Computed values

| Compound | Space group | System | Theory | Remark | Binding energy (positive if they attract) (Sc_Hf(-1) + F_i(-1) → Sc_Hf–F_i(-2)) [eV] |
|---|---|---|---|---|---|
| monoclinic HfO2 | P21/c | Sc on Hf's site next to interstitial F | HSE06 hybrid DFT | Sc_Hf–F_i can rearrange into a lower defect; F_i can rearrange into a lower defect | -0.12 |